Simulation summary

an isolated pair of neutral Co and Os atoms, lowest electronic state found by scalar-relativistic r2SCAN → energy of the second-lowest electron configuration found relative to the lowest at r = 0.9 Å 0.52 eV, energy of the second-lowest electron configuration found relative to the lowest at r = 1 Å 0.18 eV, energy of the second-lowest electron configuration found relative to the lowest at r = 1.1 Å 0.04 eV, energy of the second-lowest electron configuration found relative to the lowest at r = 1.2 Å 0.26 eV, energy of the second-lowest electron configuration found relative to the lowest at r = 1.3 Å 0.35 eV, energy of the second-lowest electron configuration found relative to the lowest at r = 1.4 Å 0.26 eV
dissociation of InH2I into InHI and H in the gas phase by PBE0-D3(BJ)//ωB97X-D3(BJ) (remark: not checked against measurements) → bond dissociation energy at 0 K 2.74 eV
gaseous OsF2⁺, sextet, cation of: osmium difluoride by B2GP-PLYP-D3(BJ)//ωB97X-D3(BJ) → electronic spin-state splitting E_quartet − E_sextet 0.30 eV
amorphous In2O3, O atom (bonded to 4 In; 3.57 Å from the defect) at an O vacancy (charge +2; the missing O was bonded to 3 In; nearest metals In at 2.1 Å, In at 2.5 Å, In at 3.3 Å, In at 3.4 Å and In at 3.5 Å) by HSE06 on r2SCAN geometries (remark: such values missed their lab check; a learned potential made the glass; includes a lasting rearrangement of the glass) → ¹⁷O quadrupole coupling C_Q (eQV_zz/h) 1.67 MHz
Nb + Ba system (two neutral atoms in free space), lowest state found, E(AB) − E(A) − E(B) by scalar-relativistic CCSD(T) (remark: not checked against measurements) → pair potential V(r) at r = 1.5 Å 36.56 eV, pair potential V(r) at r = 1.6 Å 23.80 eV, pair potential V(r) at r = 1.8 Å 9.431 eV, pair potential V(r) at r = 2 Å 2.962 eV, pair potential V(r) at r = 2.2 Å 0.457 eV
gas-phase dissociative ionization e⁻ + TaCl3(OtBu) → TaCl2(OtBu) + Cl⁺ + 2 e⁻ by PBE0-D3(BJ)//ωB97X-D3(BJ) (remark: not checked against measurements) → 0 K thermochemical threshold energy 17.35 eV
Sr + Rh system (two neutral atoms in free space), best candidate found for the electronic ground state by scalar-relativistic r2SCAN → highest occupied one-electron energy level at an internuclear separation of 0.3 Å -2.47 eV, highest occupied one-electron energy level at an internuclear separation of 0.35 Å -2.42 eV, highest occupied one-electron energy level at an internuclear separation of 0.4 Å -2.46 eV, highest occupied one-electron energy level at an internuclear separation of 0.45 Å -2.22 eV, highest occupied one-electron energy level at an internuclear separation of 0.5 Å -3.13 eV, highest occupied one-electron energy level at an internuclear separation of 0.6 Å -2.58 eV
substitutional N on the O site in amorphous Ga-Zn-O (Ga:Zn = 1:5), site average, EF at the conduction-band edge, referenced to ½N2 and ½O2 by HISS (remark: a learned potential made the glass; not checked against measurements, and a related check on crystals missed) → formation energy in charge state +1 6.48 eV, formation energy in charge state -1 3.49 eV